Computed values

GGA-PBEsol run on NbWMo2 (space group F-43m) finished: elastic constant C44 = 98.83 GPa, orientationally averaged unscreened plasma frequency = 7.480 eV, product of resistivity and electron mean free path, averaged over directions = 7.399 10⁻¹⁶ Ω m², Poisson's ratio (Voigt–Reuss–Hill average) = 0.307, longitudinal wave speed cL in a polycrystal = 5.880 km s⁻¹, S-wave velocity of the polycrystalline material = 3.100 km s⁻¹
PET-OMat-S (machine-learned potential) run on ScFeB2O6 (space group R-3) (remark: not the ground state) finished: elastic constant C44 = 74.75 GPa, Poisson's ratio (Voigt–Reuss–Hill average) = 0.277, longitudinal wave speed cL in a polycrystal = 8.736 km s⁻¹, S-wave velocity of the polycrystalline material = 4.850 km s⁻¹, Debye temperature (elastic) = 752.2 K
SevenNet-l3i5 (machine-learned potential) run on PtSc₂O₂ (space group I4/mmm) finished: elastic constant C44 = 20.53 GPa, Poisson's ratio (Voigt–Reuss–Hill average) = 0.366, longitudinal wave speed cL in a polycrystal = 4.571 km s⁻¹, S-wave velocity of the polycrystalline material = 2.101 km s⁻¹, Debye temperature (elastic) = 289.3 K
MACE-MPA-0 (machine-learned potential) run on RuZn₃ (space group P6₃/mmc) finished: elastic constant C44 = 40.46 GPa, Poisson's ratio (Voigt–Reuss–Hill average) = 0.342, longitudinal wave speed cL in a polycrystal = 4.734 km s⁻¹, S-wave velocity of the polycrystalline material = 2.322 km s⁻¹, Debye temperature (elastic) = 323.5 K
PET-OMAD-S (machine-learned potential) run on chalcopyrite InLiS₂ finished: elastic constant C44 = 23.49 GPa, Poisson's ratio (Voigt–Reuss–Hill average) = 0.321, longitudinal wave speed cL in a polycrystal = 4.132 km s⁻¹, S-wave velocity of the polycrystalline material = 2.122 km s⁻¹, Debye temperature (elastic) = 251.0 K
PET-OMAD-S (machine-learned potential) run on BeCdSn2P4 (space group I-4) finished: elastic constant C44 = 44.49 GPa, Poisson's ratio (Voigt–Reuss–Hill average) = 0.290, longitudinal wave speed cL in a polycrystal = 5.006 km s⁻¹, S-wave velocity of the polycrystalline material = 2.725 km s⁻¹, Debye temperature (elastic) = 322.4 K
MACE-MPA-0 (machine-learned potential) run on InCsS₂ (space group I-4m2) finished: elastic constant C44 = 15.33 GPa, Poisson's ratio (Voigt–Reuss–Hill average) = 0.268, longitudinal wave speed cL in a polycrystal = 3.320 km s⁻¹, S-wave velocity of the polycrystalline material = 1.870 km s⁻¹, Debye temperature (elastic) = 197.4 K
PET-MAD-S 1.6 (machine-learned potential) run on In₂ZnLaMg (space group I-4m2) finished: elastic constant C44 = 33.67 GPa, Poisson's ratio (Voigt–Reuss–Hill average) = 0.304, longitudinal wave speed cL in a polycrystal = 3.958 km s⁻¹, S-wave velocity of the polycrystalline material = 2.102 km s⁻¹, Debye temperature (elastic) = 241.8 K
GGA-PBEsol run on CsAgI2 (space group P4/nmm) finished: elastic constant C44 = 2.34 GPa
GGA-PBEsol run on GaMgCaSr (space group F-43m) finished: elastic constant C44 = 28.87 GPa, orientationally averaged unscreened plasma frequency = 4.256 eV, product of resistivity and electron mean free path, averaged over directions = 15.33 10⁻¹⁶ Ω m², Poisson's ratio (Voigt–Reuss–Hill average) = 0.241, longitudinal wave speed cL in a polycrystal = 4.107 km s⁻¹, S-wave velocity of the polycrystalline material = 2.399 km s⁻¹
GGA-PBEsol run on Hg5SeTe4 (space group I-4) finished: elastic constant C44 = 21.02 GPa, Poisson's ratio (Voigt–Reuss–Hill average) = 0.353, longitudinal wave speed cL in a polycrystal = 2.806 km s⁻¹, S-wave velocity of the polycrystalline material = 1.337 km s⁻¹, Debye temperature (elastic) = 139.2 K
MACE-MPA-0 (machine-learned potential) run on Hf₂CN₄ (space group P-3m1) finished: elastic constant C44 = 25.64 GPa, Poisson's ratio (Voigt–Reuss–Hill average) = 0.385, longitudinal wave speed cL in a polycrystal = 5.025 km s⁻¹, S-wave velocity of the polycrystalline material = 2.173 km s⁻¹, Debye temperature (elastic) = 317.1 K
MACE-MPA-0 (machine-learned potential) run on CsNaMoCl6 (space group P312) finished: elastic constant C44 = 5.41 GPa, Poisson's ratio (Voigt–Reuss–Hill average) = 0.360, longitudinal wave speed cL in a polycrystal = 2.476 km s⁻¹, S-wave velocity of the polycrystalline material = 1.156 km s⁻¹, Debye temperature (elastic) = 117.8 K
PET-OMat-S (machine-learned potential) run on MgCu2PbTe4 (space group I-42m) finished: elastic constant C44 = 15.31 GPa, Poisson's ratio (Voigt–Reuss–Hill average) = 0.358, longitudinal wave speed cL in a polycrystal = 3.168 km s⁻¹, S-wave velocity of the polycrystalline material = 1.489 km s⁻¹, Debye temperature (elastic) = 158.0 K
PET-OMat-S (machine-learned potential) run on LaAuZnGa2 (space group I-4m2) finished: elastic constant C44 = 39.96 GPa, Poisson's ratio (Voigt–Reuss–Hill average) = 0.311, longitudinal wave speed cL in a polycrystal = 3.750 km s⁻¹, S-wave velocity of the polycrystalline material = 1.965 km s⁻¹, Debye temperature (elastic) = 238.4 K
PET-OMAD-S (machine-learned potential) run on SnGeSi4 (space group I-4m2) finished: elastic constant C44 = 45.76 GPa, Poisson's ratio (Voigt–Reuss–Hill average) = 0.283, empirical Vickers hardness estimate = 5.646 GPa, longitudinal wave speed cL in a polycrystal = 5.757 km s⁻¹, S-wave velocity of the polycrystalline material = 3.166 km s⁻¹, Debye temperature (elastic) = 372.0 K
PET-OMat-S (machine-learned potential) run on TlAgNa₂Br₆ (space group R3) finished: elastic constant C44 = 6.01 GPa, highest Γ-point phonon frequency of the simulation cell = 140.2 1/cm, Poisson's ratio (Voigt–Reuss–Hill average) = 0.371, longitudinal wave speed cL in a polycrystal = 2.577 km s⁻¹, S-wave velocity of the polycrystalline material = 1.167 km s⁻¹, Debye temperature (elastic) = 124.8 K
PET-OMAD-S (machine-learned potential) run on Al5N2PAs2 (space group R3m) finished: elastic constant C44 = 35.54 GPa, Poisson's ratio (Voigt–Reuss–Hill average) = 0.337, empirical Vickers hardness estimate = 5.184 GPa, longitudinal wave speed cL in a polycrystal = 6.422 km s⁻¹, S-wave velocity of the polycrystalline material = 3.187 km s⁻¹, Debye temperature (elastic) = 415.1 K
SevenNet-l3i5 (machine-learned potential) run on Mo₃ZrCN₃ (space group P3m1) finished: elastic constant C44 = 94.55 GPa, Poisson's ratio (Voigt–Reuss–Hill average) = 0.365, longitudinal wave speed cL in a polycrystal = 7.723 km s⁻¹, S-wave velocity of the polycrystalline material = 3.564 km s⁻¹, Debye temperature (elastic) = 540.9 K
PET-OMAD-S (machine-learned potential) run on Zr6Ge2Al (space group P-62m) finished: elastic constant C44 = 55.69 GPa, Poisson's ratio (Voigt–Reuss–Hill average) = 0.324, longitudinal wave speed cL in a polycrystal = 4.989 km s⁻¹, S-wave velocity of the polycrystalline material = 2.544 km s⁻¹, Debye temperature (elastic) = 312.3 K
PET-OMat-S (machine-learned potential) run on Ca2RhPt3 (space group R-3m) finished: elastic constant C44 = 55.54 GPa, Poisson's ratio (Voigt–Reuss–Hill average) = 0.290, longitudinal wave speed cL in a polycrystal = 4.340 km s⁻¹, S-wave velocity of the polycrystalline material = 2.360 km s⁻¹, Debye temperature (elastic) = 295.0 K
PET-MAD-S 1.6 (machine-learned potential) run on ordered KLiS₀.₅Se₀.₅ (space group P4mm) finished: elastic constant C44 = 14.45 GPa, Poisson's ratio (Voigt–Reuss–Hill average) = 0.248, longitudinal wave speed cL in a polycrystal = 4.448 km s⁻¹, S-wave velocity of the polycrystalline material = 2.575 km s⁻¹, Debye temperature (elastic) = 299.4 K
DFT-LDA run on ordered In₀.₂₅Ga₀.₇₅Sb (space group I-42m) finished: elastic constant C44 = 37.81 GPa, highest Γ-point phonon frequency of the simulation cell = 226.3 1/cm, Poisson's ratio (Voigt–Reuss–Hill average) = 0.264, empirical Vickers hardness estimate = 4.499 GPa, longitudinal wave speed cL in a polycrystal = 4.034 km s⁻¹, S-wave velocity of the polycrystalline material = 2.283 km s⁻¹
SevenNet-l3i5 (machine-learned potential) run on Pt₂Ru₄MoTa (space group I4/mmm) finished: elastic constant C44 = 89.35 GPa, Poisson's ratio (Voigt–Reuss–Hill average) = 0.372, longitudinal wave speed cL in a polycrystal = 4.978 km s⁻¹, S-wave velocity of the polycrystalline material = 2.245 km s⁻¹, Debye temperature (elastic) = 305.4 K
PET-OMAD-S (machine-learned potential) run on RbAlSi (space group P63/mmc) finished: elastic constant C44 = 16.20 GPa, Poisson's ratio (Voigt–Reuss–Hill average) = 0.186, longitudinal wave speed cL in a polycrystal = 4.936 km s⁻¹, S-wave velocity of the polycrystalline material = 3.066 km s⁻¹, Debye temperature (elastic) = 325.1 K
MACE-MPA-0 (machine-learned potential) run on AgHg2GaTe4 (space group I-42m) finished: elastic constant C44 = 18.75 GPa, Poisson's ratio (Voigt–Reuss–Hill average) = 0.333, longitudinal wave speed cL in a polycrystal = 2.829 km s⁻¹, S-wave velocity of the polycrystalline material = 1.417 km s⁻¹, Debye temperature (elastic) = 145.2 K
PET-MAD-S 1.6 (machine-learned potential) run on RbGaF4 (space group P4/mmm) finished: elastic constant C44 = 8.75 GPa, Poisson's ratio (Voigt–Reuss–Hill average) = 0.325
GGA-PBEsol run on MgYPdAu (space group F-43m) finished: elastic constant C44 = 20.11 GPa, orientationally averaged unscreened plasma frequency = 6.375 eV, product of resistivity and electron mean free path, averaged over directions = 9.253 10⁻¹⁶ Ω m², Poisson's ratio (Voigt–Reuss–Hill average) = 0.400, longitudinal wave speed cL in a polycrystal = 3.724 km s⁻¹, S-wave velocity of the polycrystalline material = 1.522 km s⁻¹
PET-OMat-S (machine-learned potential) run on Ga6AlSb7 (space group I-4m2) finished: elastic constant C44 = 37.51 GPa, Poisson's ratio (Voigt–Reuss–Hill average) = 0.236, empirical Vickers hardness estimate = 4.471 GPa, longitudinal wave speed cL in a polycrystal = 4.088 km s⁻¹, S-wave velocity of the polycrystalline material = 2.404 km s⁻¹, Debye temperature (elastic) = 255.2 K
GGA-PBEsol run on MgTaRu2 (space group Fm-3m) finished: elastic constant C44 = 98.96 GPa, Poisson's ratio (Voigt–Reuss–Hill average) = 0.304, longitudinal wave speed cL in a polycrystal = 5.530 km s⁻¹, S-wave velocity of the polycrystalline material = 2.936 km s⁻¹, Debye temperature (elastic) = 397.3 K
SevenNet-0 (machine-learned potential) run on SnGaAgO₄ (space group I-4) finished: elastic constant C44 = 23.28 GPa, Poisson's ratio (Voigt–Reuss–Hill average) = 0.363, longitudinal wave speed cL in a polycrystal = 3.870 km s⁻¹, S-wave velocity of the polycrystalline material = 1.795 km s⁻¹, Debye temperature (elastic) = 234.3 K
GGA-PBEsol run on CdAgCa₂ (space group Fm-3m) finished: elastic constant C44 = 24.20 GPa, orientationally averaged unscreened plasma frequency = 5.845 eV, product of resistivity and electron mean free path, averaged over directions = 10.68 10⁻¹⁶ Ω m², Poisson's ratio (Voigt–Reuss–Hill average) = 0.305, longitudinal wave speed cL in a polycrystal = 3.565 km s⁻¹, S-wave velocity of the polycrystalline material = 1.888 km s⁻¹